Calculated properties

DFT-HSE06 gives a tellurium atom occupying an oxygen lattice site (Te_O) in wurtzite ZnO (charge +1, spin 1/2, about C1 symmetry, nucleus: Zn with 3 O at 1.93 to 1.94 Å and 1 Te at 2.53 Å, 2.53 Å from the atom with the most spin) (remark: the isotropic part lacks core polarization) a principal component of A(⁶⁷Zn) with the smallest absolute value of -3.08 MHz, a zinc-67 hyperfine interaction along the principal axis of intermediate coupling strength of -11.4 MHz and a largest-magnitude principal value of the ⁶⁷Zn hyperfine tensor of -13.1 MHz.